First-principles data

Calculations on BiIn2LaO6 in Pmn2_1, no. 31 with DFT (PBEsol) yield a length of lattice vector a of 8.164 Å, a cell length b of 6.003 Å, a unit-cell edge length c of 5.630 Å, a ρ of 8.106 g cm⁻³, a mean NN distance of 2.187 Å and a shortest O–X distance (X in the first shell) of 2.142 Å.